First-principles data

| formula | symmetry | case | method | result |
|---|---|---|---|---|
| Na2CaP4O12 | P4/nbm | at 600 K | r²SCAN | lattice thermal conductivity 1.7 W/m-K; lattice thermal conductivity without isotope scattering 1.7 W/m-K; lattice thermal conductivity κ_L for 100 nm grains 1.6 W/m-K; thermal diffusivity of the lattice 0.58 mm²/s; C_V per unit volume 2.93 MJ/(m³ K); heat-capacity-weighted anharmonic phonon linewidth as a percentage of frequency 5.8 |
| Nb3Ga2 | P4/mbm, No. 127 | - | r²SCAN | T_c (μ* = 0.10) 0.00 K; T_c (μ* = 0.16) 0.00 K |